Calculated properties

Formula  System  Method  Remark  Energy relative to the bulk monoclinic (P21/c) phase and free H2O at 0 K [meV per cation]
freestanding (011)-oriented nonpolar Pbcn Hf0.5Zr0.5O2 thin film with a thickness of 8 cation layers  indexed on a 4.9 × 5.7 × 5.2 Å cell, Hf and Zr in alternate planes, with 2 H2O taken up on each face per 38 Å² cell  PBEsol on r²SCAN+rVV10 geometries  not checked against measurements; it may have no barrier to the lower form; only metastable  237.0